DFT results

low quartz (SiO$_2$), defect pair of a Zr-for-Si substitution and a vacant Si site, charge 0, atom: O with 1 Si at 1.60 Å and 1 Zr at 2.07 Å, 1.7 Å from the defect
functional: DFT-r2SCAN
ground-state q$_{Bader}$(O): -1.48 e
Bader charge difference Δq of O (defective minus pristine crystal): 0.14 e

α-Al2O3 in R-3c, interstitial Rh, charge +3, atom: O with 3 Al at 1.86 to 2.08 Å and 1 Rh at 1.95 Å, 1.9 Å from the defect
functional: DFT-r2SCAN
ground-state q$_{Bader}$(O): -1.41 e
Bader charge difference Δq of O (defective minus pristine crystal): 0.26 e

monoclinic HfO$_2$($\bar{1}$11) hydroxylated to 2.3 bridged and 2.3 terminal OH groups/nm², surface O atom (bonded to Hf, and to Hf of the adsorbate; level with the adsorbate-free surface's top heavy atom) beside the adsorbed product of the step O-H* + (O)2Hf(NEtMe)2* → (O)3Hf(NEtMe)* + HNEtMe (earlier: Hf(NEtMe)4 binds at O-H and loses NEtMe as HNEtMe, then the grafted group loses NEtMe as HNEtMe to another O-H), coverage 0.76 per nm²
functional: r2SCAN on r2SCAN+rVV10 geometries
remark: the product may have lower forms
Bader atomic charge q(O) in the electronic ground state: -1.22 e
O Bader charge (core-hole state, incl. hole charge): -0.73 e

Ru(0001), with a quarter layer of O in hcp hollows (2×2), O atom (bonded to C) of intact adsorbed CO2, coverage 0.99 per nm²
functional: r2SCAN on r2SCAN+rVV10 geometries
Bader atomic charge q(O) in the electronic ground state: -1.09 e
O Bader charge (core-hole state, incl. hole charge): -0.68 e
increase in the adsorbate's Bader electron population with the core hole (an overestimate of the charge transfer): 0.56

baddeleyite (ZrO$_2$), defect pair of a vacant O site and an interstitial H atom, charge -1, on the O site with 4 Zr at 2.15 to 2.27 Å, atom: O with 4 Zr at 2.12 to 2.29 Å, 2.3 Å from the defect
functional: DFT-r2SCAN
ground-state q$_{Bader}$(O): -1.36 e
Bader charge difference Δq of O (defective minus pristine crystal): 0.00 e

non-crystalline InGaZnO$_4$ carrying 6.9 OH per nm² of surface, surface O atom (bonded to 2 Zn, and to Al of the adsorbate; 0.1 Å below the adsorbate-free surface's top heavy atom) beside the adsorbed product of the step O-AlMeCl* + H2O → O-AlCl(OH)* + CH4 (earlier: AlMe2Cl monomer binds at O-H and loses Me as CH4), coverage 0.86 per nm²
functional: r2SCAN on r2SCAN+rVV10 geometries
remark: one small patch, and a learned potential made the glass; the surface is metastable, as it has a lower form; the product may have lower forms
Bader atomic charge q(O) in the electronic ground state: -1.43 e
O Bader charge (core-hole state, incl. hole charge): -0.83 e

(OH + H)/Si(100)-(2×1) (one pair per dimer, all OH on one side of the row), surface O atom (bonded to Si, and to Hf of the adsorbate; level with the adsorbate-free surface's top heavy atom; one of 2 alike) beside the adsorbed product of the step O-H* + O-HfCl3* → (O)2HfCl2* + HCl (earlier: HfCl4 binds at O-H and loses Cl as HCl), coverage 0.85 per nm²
functional: r2SCAN on r2SCAN+rVV10 geometries
remark: the product may have lower forms
Bader atomic charge q(O) in the electronic ground state: -1.42 e
O Bader charge (core-hole state, incl. hole charge): -0.84 e

β-Ga$_2$O$_3$, defect pair of a S-for-O substitution and a native O interstitial, charge 0, on the O site with 3 Ga at 1.84 to 1.94 Å, atom: O with 1 S at 1.55 Å and 2 Ga at 1.97 Å, part of the defect
functional: DFT-r2SCAN
ground-state q$_{Bader}$(O): -1.32 e